AgY2AsTe2 (I-4m2) by DFT-r2SCAN => D_calc 4.756 g cm⁻³, avg. NN distance rNN 2.814 Å, unit-cell parameter a 4.717 Å, lattice parameter c 19.33 Å, ⟨d⟩ from the Y site to its 4 NNs 2.875 Å
MgAgZn (I4mm), on the lattice of MgRhZn by DFT-HSE06 => theoretical electronic band gap 0.00 eV